* atomic I adsorbed on Ru(0001) precovered with 1.9 (MeCp) per nm², 1.59 nm² cell: rev-vdW-DF2 (remark: this method missed its lab check on clean surfaces; the clean surface's cell may differ in width) change in adsorption energy from the clean surface (positive if weaker) 0.03 eV